{"formula": "YSeO3F(001) slab", "sg": "#14", "case": "7.0 Å film", "xc": "vdW-DF3-opt2", "calculated minimum direct energy gap [eV]": 4.616}
{"formula": "In5Ag2Sr", "sg": "#71", "xc": "PBEsol", "lowest zone-center optical phonon frequency (negative if imaginary) [cm⁻¹]": 42.00}
{"formula": "W4Mo5", "sg": "I4/mmm", "case": "Cr substituting for W, 1 in 12", "xc": "r2SCAN", "lattice parameter a [Å]": 9.447, "lattice constant c [Å]": 3.147, "⟨d⟩ from the doped site to its 8 NNs [Å]": 2.701, "relative change in volume per atom [%]": -0.930}
{"formula": "RbBi2Br7", "sg": "P-1", "case": "(110) surface, 12.7 Å film", "xc": "HSE06", "electron affinity (EA) [eV]": 3.04}
{"formula": "RuV3", "sg": "#225", "xc": "r2SCAN+SOC", "atomic volume [Å³/atom]": 13.1}
{"formula": "Sn4Zn(001) slab", "sg": "#68", "case": "9.8 Å film", "xc": "PET-OMat-S (machine-learned potential)", "surface energy γ [J/m²]": 0.34}
{"formula": "GeS2-II", "xc": "LDA", "remark": "doubtful: it relaxed to a cell whose proportions differ from the given one's by over 8%", "elastic stiffness coefficient c44 [GPa]": 36.85, "ν (Hill average)": 0.227, "longitudinal wave speed cL in a polycrystal [km/s]": 4.042, "S-wave velocity of the polycrystalline material [km/s]": 2.402, "Debye temperature from elastic constants [K]": 284.1, "measured": "GeS2 (amorphous): Debye temperature = 170 K (low-temperature limit)"}
{"formula": "Ni3CuAl6", "sg": "P3m1", "case": "Au substituting for Cu, 1 in 4", "xc": "PET-OMat-S (machine-learned potential)", "ΔE_sub [eV]": -0.15}